[PBEsol ΔSCF on r2SCAN+rVV10 geometries] amorphous InGaZnO4 with 6.9 OH groups/nm², surface Zn atom (bonded to 3 O, and to Cl of the adsorbate; 3.3 Å below the adsorbate-free surface's top heavy atom) beside reacted GaCl3 (split into Cl2Ga (on O) and Cl (on Zn)), adsorption density 0.86 nm⁻² (remark: its lab check passed, but had no case like this; one small patch, and a learned potential made the glass; the surface is metastable, as it has a lower form; other products may be lower): XPS chemical shift of Zn 2p3/2 from the substrate component = 0.24 eV
[HSE06 ΔSCF on r2SCAN+rVV10 geometries] hydroxyl-terminated wurtzite ZnO(0001) with bridging OH at a surface density of 5.6 nm⁻², surface Zn atom (bonded to 4 O; 1.2 Å below the adsorbate-free surface's top heavy atom; one of 3 alike) beside the adsorbed product of the step O-H* + GaMe3 → O-GaMe2* + CH4, adsorption density 0.92 nm⁻² (remark: its lab check passed, but had no case like this; the slab has an unscreened polarization field; the slab's own field lowers the top's lines by roughly 0.2 eV against the substrate's; the product may have lower forms): XPS chemical shift of Zn 2p3/2 from the substrate component = 0.68 eV